Calculations on ordered MgMo0.75W0.25N2 (Imm2, #44) with OFR2 (remark: doubtful: it includes the strain energy of another functional's geometry) yield an excess enthalpy over a mechanical mixture of P63/mmc MgMoN2 and P63/mmc MgWN2 of -1.532 meV per atom.